Calculated properties

[r2SCAN+rVV10//rev-vdW-DF2] the reaction Cu(Cp)* → Cu(cyclo[CCHCHCHCH])* + H* on Al/Cu-terminated η2-CuAl(001) (axes b < c < a) (remark: this method puts whole depositions too far uphill): reaction energy (each species adsorbed separately) = 0.21 eV
[PBE0-D3(BJ) on r2SCAN+rVV10 geometries] Zn₂SiO₄ (amorphous), reaction Zn-O + HCl → Zn-Cl + H-O of one molecule with one Zn-O bond, mean from a sample of 3 typical bonds (remark: the same calculation in r2SCAN+rVV10 missed its lab check on reaction energies; a learned potential made the glass; the search is unsure in glasses with a metal; many such bonds gave no path; at some sites the attacked bond doesn't fully break; at some sites it includes a lasting rearrangement of the glass): reaction energy (from the free gas and the empty glass, negative if favourable) = 0.33 eV
[r2SCAN+rVV10//rev-vdW-DF2] CH₃OH* → CH₂OH* + H* on Ru(0001) already carrying 5.9 × 10¹⁴ CH₃/cm², in-plane cell area 1.02 nm² (remark: not checked against measurements): reaction energy (each species adsorbed separately) = -0.29 eV
[rev-vdW-DF2] WCl₆* + BH₂* → WCl₅* + BH₂Cl* on W(110) (remark: this method puts whole depositions too far uphill): reaction energy (each species adsorbed separately) = -3.15 eV
[optB88-vdW//rev-vdW-DF2] reaction MoCp2Cl* + AlH3Cl* → MoHCp2Cl* + AlH2Cl* on Mo(110) (remark: this method puts whole depositions too far uphill; an adsorbate's ring lies on the surface, and has nearly left its metal; a bond is so stretched that an adsorbate may be little more than its pieces): reaction energy (each species adsorbed separately) = -0.52 eV
[r2SCAN on r2SCAN+rVV10 geometries] methyl-terminated OSG (SiCOH) with Me/Si ≈ 0.33 (Si₃₀C₁₀O₅₅H₃₀ cell), reaction Si-CH3 + CH3OH → Si-OCH3 + CH4 of one molecule with one Si-CH3 bond, at a representative bond of 1.83 Å, the attacked Si has O at 1.61, 1.62 and 1.64 Å and C at 1.83 Å, the leaving C has 3 H and 1 Si at angles of 110°, 111°, 112° to the bond (remark: the same calculation in r2SCAN+rVV10 missed its lab check on reaction energies; the glass is a bond-switching model): reaction energy (from the free gas and the empty glass, with the by-product removed to the gas, negative if favourable) = -1.20 eV
[optB88-vdW//rev-vdW-DF2] cyclo[CCCH₂CH₂CH(O)CCH₂CH]_ads → cyclo[CCCH₂CH₂CH(O)CCHCH]_ads + H_ads at the iridium (100) surface (remark: not checked against measurements): reaction energy (each species adsorbed separately) = -0.07 eV
[rev-vdW-DF2] SiH₄* → SiH₃* + H* on Ru/Si-terminated CsCl-type RuSi(110) with 14.4 Si/nm² preadsorbed, in-plane cell area 0.97 nm² (remark: not checked against measurements; the surface itself rearranges): reaction energy (each species adsorbed separately) = -0.46 eV
[optB88-vdW//rev-vdW-DF2] the reaction Si3H8* → SiH3SiH2SiH2* + H* on Ni/Si-terminated NiSi(010) (axes b < a < c) (remark: not checked against measurements; an adsorbate has partly split): reaction energy (each species adsorbed separately) = -0.94 eV
[HSE06-D3(BJ)//r2SCAN+rVV10] hydroxylated rutile SnO₂(110) with 4.7 terminal and 4.7 bridging OH groups per nm², reaction O-Sn(NMe2)3* + O → O-SnO(NMe2)2* + NMe2 (ligand's substitution by a radical; following O-H* + Sn(NMe2)4 → O-Sn(NMe2)3* + HNMe2; the grafted Sn is bonded to one O and one OH of the surface), A = 1.29 nm² per surface cell (remark: not checked against measurements; sensitive to the slab's thickness; the starting surface has a lower form): reaction energy (from the separated reactants to the separated products) = -1.29 eV
[RPBE//r2SCAN+rVV10] clean Si₀.₅Ge₀.₅(001)-(2×1) surface of a layer commensurate with the silicon lattice (−2.0% in-plane strain), reaction N (adatom) + Si (top layer) → N (top layer) + Si (adatom) (an adatom's exchange into the top layer), A = 2.36 nm² per surface cell (remark: not checked against measurements; a bare dimer is flat rather than buckled in some state; one random arrangement of the alloy): reaction energy = 0.33 eV
[r2SCAN on r2SCAN+rVV10 geometries] amorphous Ga2O3, reaction Ga-O + H2 → Ga-H + H-O of one molecule with one Ga-O bond, lowest found in a search over such bonds (remark: the same calculation in r2SCAN+rVV10 missed its lab check on reaction energies; a learned potential made the glass; the search is unsure in glasses with a metal; reducing the cations instead may be far more favourable; the attacked bond doesn't fully break): reaction energy (from the free gas and the empty glass, negative if favourable) = -0.52 eV
[HSE06-D3(BJ)//r2SCAN+rVV10 with a ωB97M-V cluster correction] α-cristobalite SiO₂(101) slab with 4.9 single Si–OH groups per square nanometer of surface, reaction O-Al(NMe2)2* + NH3 → O-Al(NH2)(NMe2)* + HNMe2 (co-reactant's ligand exchange; following O-H* + Al(NMe2)3 → O-Al(NMe2)2* + HNMe2; the grafted Al is bonded to one O and one OH of the surface), in-plane supercell area of 1.63 nm² (remark: not checked against measurements): reaction energy (from the separated reactants to the separated products) = 0.78 eV, reaction energy (from the separated reactants to the adsorbed products, before desorption) = -1.12 eV, desorption energy of the gaseous product = 1.90 eV
[r2SCAN+rVV10//rev-vdW-DF2] reaction Hf(CH3)2Cp2* → Hf(CH3)2(Cp)* + (Cp)* on Hf/N-terminated HfN(100) (remark: this method puts whole depositions too far uphill; an adsorbed state has a lower form, perhaps behind a barrier): reaction energy (each species adsorbed separately) = -2.05 eV
[rev-vdW-DF2//r2SCAN+rVV10] Si(100)-(2×1) surface with every surface dimer terminated by one Cl per atom, etch step (*O)2(*SiCl)SiCl + Cl(g) → (*O)(*SiCl)SiCl2 + *O• (Cl• breaking the Si-O back bond, from the Si side; O inserted in two of its back bonds), surface area of 1.18 nm² per cell (remark: not checked against measurements; other bonds change too; without the halogen atom's spin-orbit coupling): reaction energy (from the separated reactants to the product) = -2.02 eV
[optB88-vdW//rev-vdW-DF2] reaction Al(CH₃)₂ClI(a) + Cu(a) → Al(CH₃)ClI(a) + Cu(CH₃)(a) on Al/Cu-terminated (101) θ-CuAl₂ (remark: this method puts whole depositions too far uphill): reaction energy (each species adsorbed separately) = -0.01 eV